We ran DD-PBE0 on HSE06 geometries on Ge on Zr's site next to Hf on Zr's site in monoclinic ZrO2 (P21/c) (charge +1, spin 1/2, about C1 symmetry) and found that its spin population summed over all Ge atoms is 0.00 electrons, its spin population summed over all Hf atoms is -0.01 electrons, its spin population summed over all O atoms is 1.04 electrons and its spin population summed over all Zr atoms is -0.02 electrons.

When Ta-site Ag (Ag_Ta) in tantalum(V) nitride (Ta₃N₅) (#63) (8f position, CN = 6 (N), average neighbour distance 2.09 Å) is calculated with DFT-HSE06, the nearest-neighbor Ag-N distance (charge state +4) is 2.03 Å, the off-center displacement of Ag (charge state +4) is 0.14 Å, the nearest-neighbor Ag-N distance (charge state +2) is 2.30 Å, the off-center displacement of Ag (charge state +2) is 1.56 Å, the nearest-neighbor Ag-N distance (charge state -3) is 2.07 Å and the off-center displacement of Ag (charge state -3) is 0.13 Å.

We ran r²SCAN+rVV10 on a 3-atom Sb cluster on Ru(0001), with a full layer of H in fcc hollows (lowest form found, unreacted with the surface) (remark: this method missed its lab check; includes the adatoms' reaction with the surface's H) and found that its binding energy per atom relative to isolated adatoms (positive = bound) is -0.07 eV and its detachment energy of one atom to an isolated adatom is -0.16 eV.

When SiH₂I on Si-terminated tetragonal WSi₂(112) with 12.9 preadsorbed O atoms per nm² (in-plane cell area 1.24 nm²) is calculated with r²SCAN+rVV10//rev-vdW-DF2 (remark: the same calculation in rev-vdW-DF2 missed its lab check on clean surfaces; the surface itself rearranges; may include a further rebuilding of the surface), the energy of formation from SiH₄(g), HI(g) and H₂(g) is -1.19 eV.

When an In atom (bonded to 6 O; 3.51 Å from the defect) at interstitial H (charge -1; as H on metal; nearest metals In at 1.8 Å, In at 2.7 Å, Zn at 2.9 Å, In at 2.9 Å and Zn at 3.5 Å) in amorphous In-Zn oxide (In:Zn = 1:1) is calculated with DFT-r2SCAN (remark: such values missed their lab check, which had only other elements; a learned potential made the glass; the structure isn't a minimum in HSE06; usually not the lowest form at this charge), the QCC C_Q for In-115 is 91 MHz and the quadrupolar asymmetry parameter η_Q is 0.33.

We ran one-shot HSE06 on r²SCAN+rVV10 orbitals and geometries on an unsupported 6-cation-layer Hf₀.₅Zr₀.₅O₂ (101) slab cleaved from the tetragonal P42/nmc phase (indexed on a 3.6 × 3.6 × 5.2 Å cell, Hf and Zr in alternate planes, with 2 H2O taken up on each face, doped with 1 Si for Hf per 45 Å² cell, dopants in the middle layers) (remark: not checked against measurements; sensitive to the arrangement of H; the k-mesh can miss a band edge) and found that its ionisation potential at the surface with the higher vacuum level before doping is 7.64 eV, its ionisation energy at the face with the lower vacuum level before doping is 7.42 eV, its electron affinity at the face with the higher pre-doping vacuum level is 1.98 eV, its E_A at the face with the lower vacuum level prior to doping is 1.76 eV and its theoretical band gap (counting any surface states) is 5.7 eV.

We ran transition-state theory with Eckart tunneling on ωB97M-V//ωB97X-D3(BJ) on the gas-phase protolysis Ir(EtCp)(CO)2 + N2H4 → Ir(NH2NH)(CO)2 + EtCpH (EtCpH: 1-ethylcyclopentadiene) (remark: this method missed its lab check on rates) and found that its decadic logarithm of the reaction rate constant in cm³ per molecule per second at 100 °C in the high-pressure limit is -31.1, its decadic logarithm of the reaction rate constant in cm³ per molecule per second at 200 °C in the high-pressure limit is -27.7, its decadic logarithm of the reaction rate constant in cm³ per molecule per second at 300 °C in the high-pressure limit is -25.4 and its decadic logarithm of the reaction rate constant in cm³ per molecule per second at 400 °C in the high-pressure limit is -23.8.

We ran DFT-HSE06 on the Ga_Al centre near the interface of Al₂O₃-capped Al₀.₂₅Ga₀.₇₅N(0001) (0.9 Å deep in a-Al₂O₃ on N-face Al₀.₂₅Ga₀.₇₅N (000-1), interface 2, 1 N + 3 O neighbours) (remark: one site in one model; one charge is only metastable; the glass itself may hold the carrier; this method missed its lab check) and found that its trap energy E_T − E_V for the +1/0 transition, with respect to the Al₀.₂₅Ga₀.₇₅N valence band is -0.41 eV, its thermodynamic transition level (+1/0), energy below the conduction band edge of Al₀.₂₅Ga₀.₇₅N is 4.12 eV, its E(+1/0) − E_V, with E_V of amorphous Al₂O₃ is 0.54 eV and its E_C − E_t (+1/0, a-Al₂O₃) is 4.89 eV.

We ran rev-vdW-DF2 on an ordered monolayer of the carboxylic acid C13H26O2 (R-COOH → RCOO* + H*, R = dodecyl, H* on a surface anion) on bare wurtzite ZnO(10-10) (4.47 molecules per nm², 3 per cell) (remark: not checked against measurements) and found that its average reaction energy per adsorbate (uncoated surface and gas as reference, negative = favourable) is -2.89 eV and its area-normalised energy of reaction between the uncoated substrate and the vapour (negative when exothermic) is -12.9 eV/nm².

When the elementary step MoO₂I₂* + H* ⟶ MoO₂I* + HI* on H-precovered Mo(321) at 10.8 H per nm² (in-plane cell area 1.11 nm²) is calculated with harmonic transition-state theory on r²SCAN+rVV10//rev-vdW-DF2 (remark: the same calculation in rev-vdW-DF2 missed its lab check on clean surfaces' barriers; the layer rearranges into a higher form than its reference, and a lower one may exist; it may split as it lands; the path's real top is probably higher; only an estimate, as no saddle converged; may be too fast, as any rise to the separated fragments isn't counted), the log10 k_fwd (s⁻¹ per site, unit coverages) at 200 °C is -10.2, the log10 k_fwd (s⁻¹ per site, unit coverages) at 300 °C is -6.0 and the log10 k_fwd (s⁻¹ per site, unit coverages) at 400 °C is -3.0.

When a C atom (bonded to O, and to Si of the surface) of intact adsorbed CO on pristine Si₀.₅Ge₀.₅(100) with buckled dimers in a p(2×2) arrangement (coverage 0.82 × 10¹⁴ cm⁻²) is calculated with r²SCAN ΔSCF on r²SCAN+rVV10 geometries (remark: one random arrangement of the alloy; less sure, as electrons probably drifted into a level that the hole pulls down), the C 1s binding energy (referenced to the vacuum level of the adsorbate-free surface, calibrated to one measured line) is 291.58 eV.

We ran PBE0-D3(BJ)/SMD//B3LYP-D4 with no outer waters on the aqueous equilibrium [WO3(H2SiO4)]²⁻ + H4SiO4 + H2O ⇌ [WO2(H2SiO4)(H3SiO4)(OH)(H2O)]²⁻ (ligand, in any protonation state: silicate) (remark: not checked against measurements, and ωB97M-V/SMD's mean absolute error on binding constants is 9.3 log units) and found that its common logarithm of the reaction equilibrium constant at 25 °C is 0.7.